Computed values

Task: estimate the r²SCAN with HSE06 band edges result for Pd on Si's site in Si2CN4 (Aea2) (remark: a charge may not be stable; the carriers may be the host's own; a further charge may be stable).
Answer: minimum stable charge state -4 e

Q: What does PBEsol on rescaled r²SCAN geometries give for a freestanding 0.83 nm thick membrane with (110) surface orientation, made of cubic platinum dialuminide (PtAl2) (Fm-3m) (4 atomic layers) (remark: this method missed its lab check on elements' work functions)?
A: The electron work function is 4.56 eV.